Simulation summary

* tetragonal Cd1 Mg4 Se5 [I-4, tetragonal], temperature: 300: r2SCAN meta-GGA c-axis κ_lat at 300 K from first-principles Boltzmann transport (r²SCAN) 7.30 W m⁻¹ K⁻¹
* tetragonal Be1 Mg1 Se2 [I-42d, tetragonal]: r2SCAN+rVV10 formation energy -1.16 eV per atom
* monoclinic Ge2 Te3 [C2/m, monoclinic]: HSE06 hybrid DFT theoretical Eg (direct) 1.76 eV
* tetragonal Mg1 Mn4 Si4 Sm3 [P4mm, tetragonal]: r2SCAN meta-GGA (remark: 4f moments left out) maximum local magnetic moment 3.57 Bohr magnetons, net magnetization 0.00 T, absolute spin polarisation at the Fermi level 0.00 %, FM stabilisation energy against the most favourable competing order -128 meV per magnetic atom
* SrPdIn [Pnma]: r2SCAN meta-GGA bulk elastic modulus 58 GPa
* monoclinic sodium monosilicide [C2/c, monoclinic], (201) facet: r2SCAN+rVV10 surface formation energy 0.43 J m⁻²
* ScPd2In2 [P-3m1]: r2SCAN meta-GGA formation energy -0.74 eV per atom
* orthorhombic Hf1 N4 Zr2 [Pnma, orthorhombic]: HSE06 hybrid DFT frequency ω of the mode with the highest IR intensity at the HSE06 level 352 cm^-1, band strength A of the most intense infrared absorption with the HSE06 hybrid functional 3555 km/mol per formula unit, volume-normalized sum of all IR mode intensities calculated with HSE06 186.60 km/mol per Å³, HSE06 intensity of the strongest IR band as a share of the total IR intensity 24 %, ω_max(Γ) in HSE06 without LO-TO splitting 782 cm^-1
* La4ZnTe3 [Cmmm], (201) surface: r2SCAN meta-GGA surface formation energy 0.52 J m⁻²
* hexagonal Cu1 Sc1 Si1 [P-62m, hexagonal]: r2SCAN meta-GGA shear modulus 83 GPa, elastic modulus 203 GPa
* triclinic Cu1 Lu3 O6 [P-1, triclinic]: r2SCAN+U, of the electrons alone, at long wavelengths birefringence δ 0.613, refractive index n 2.464
* orthorhombic beryllium silicon nitride: r2SCAN meta-GGA r2SCAN phonon thermal conductivity κph in the direction of best heat conduction at 300 K 146.64 W m⁻¹ K⁻¹